First-principles data

At the DFT-PBEsol level, antipolar orthorhombic Pbca HfO2 with cation fractions of 3.12% calcium and 3.12% tungsten (σ = 0, single SQS configuration, Hf30CaWO64) (remark: not checked against measurements) shows a ΔE relative to the polar Pca2_1 phase of -17.4 meV per formula unit.
According to DFT-PBEsol, monoclinic (P21/c) Hf0.5Zr0.5O2 with Al on 3.12% of cation sites and H on 1.56% of anion sites (σ = 0, single SQS configuration, Zr16Hf15AlO63H) (remark: not checked against measurements) has a ΔE relative to the polar Pca2_1 phase of -51.0 meV per formula unit.
According to r²SCAN+rVV10, antipolar orthorhombic Pbca ZrO2 with cation fractions of 9.38% yttrium and 9.38% vanadium (σ = 0, single SQS configuration, Zr26Y3V3O64) (remark: not checked against measurements; the polar phase is strongly distorted) has a ΔE relative to the polar Pca2_1 phase of 25.0 meV per formula unit.
At the DFT-PBEsol level, monoclinic (P21/c) HfO2 with Al on 12.5% of the cation sites and Mo on 6.25% of the cation sites (stress-free, one quasi-random Hf26Al4Mo2O64 cell) (remark: not checked against measurements) shows a ΔE relative to the polar Pca2_1 phase of -70.9 meV per formula unit.
According to DFT (LDA), Hf0.5Zr0.5O2 in the tetragonal P42/nmc phase with 6.25% strontium and 12.5% tantalum substitution on the cation sublattice (σ = 0, single SQS configuration, Hf13Zr13Ta4Sr2O64) (remark: the same calculation in r2SCAN+rVV10 missed its lab check; the tetragonal cell is distorted, and is tetragonal only on average) has a ΔE relative to the polar Pca2_1 phase of -4.5 meV per formula unit.
According to r²SCAN+rVV10, antipolar orthorhombic Pbca Hf0.5Zr0.5O2 with cation fractions of 3.12% barium and 6.25% tantalum (σ = 0, single SQS configuration, Zr15Hf14Ta2BaO64) (remark: not checked against measurements) has a ΔE relative to the polar Pca2_1 phase of -18.2 meV per formula unit.
At the HSE06 on r²SCAN+rVV10 geometries level, HfO2 in the orthorhombic Pbcn structure with 12.5% Pr on the cation sublattice and 3.12% charge-compensating vacancies on the O sublattice (σ = 0, single SQS configuration, Hf28Pr4O62) (remark: not checked against measurements; the polar phase is strongly distorted) shows a ΔE relative to the polar Pca2_1 phase of 33.4 meV per formula unit.